First-principles data

## intermetallic Nb3Ru4Ag [I4/mmm]
r2SCAN results
remark: doubtful
phonon contribution to the basal-plane electrical resistivity at 300 K: 35.93 micro-ohm cm
phonon-limited electrical resistivity ρ_c at 300 K: 38.20 micro-ohm cm
electron-phonon interaction constant lambda: 0.573
electron MFP at 300 K: 26.13 nm

## B11 TiAu [P4/nmm]
PBEsol results
phonon contribution to the basal-plane electrical resistivity at 300 K: 12.45 micro-ohm cm
phonon-limited electrical resistivity ρ_c at 300 K: 29.72 micro-ohm cm
electron-phonon interaction constant lambda: 0.228
electron MFP at 300 K: 9.162 nm